Computed values

BiAuCl6 [P-1] by r2SCAN+rVV10 => effective electron mass along a direction 16° from [010] 2.0 m₀, CB effective mass m_e* at 19° from the a* direction 5.7 m₀
monoclinic CeNbN3 (cerium niobium nitride) [#11] by r²SCAN => electron effective mass along c 4.5 m₀, effective mass of electrons along the crystallographic b axis 16 m₀, m_e* (⊥ bc) 29 m₀